Compound	Space group	Method	EFG tensor eigenvalue V_zz for Hf [×10²¹ V/m²]	Hf quadrupolar asymmetry parameter η_Q	Magnitude of C_Q(Hf) [MHz]	Frequency of the uppermost Hf NQR line [MHz]
Nd2HfS5	Pnma	DFT (r2SCAN)	-12.3	0.78	1001	200